DFT results

Formula & Space group & System & lab value & Functional & Result \\
\hline
wurtzite ZnTe & P63mc & (11-20) surface & ZnTe (F-43m): ionisation energy = 5.79 eV & r2SCAN+rVV10 & VBM depth below vacuum 5.4 eV \\
mariinskite (Cr$_{2}$BeO$_{4}$) & - & point defect $\mathrm{H_{i}}$ & - & r2SCAN+U & interstitial hydrogen binding energy -2.11 eV; effective volume of one added hydrogen atom 7.7 Å3; net spin moment change of the simulation cell after inserting one hydrogen atom 1 μB \\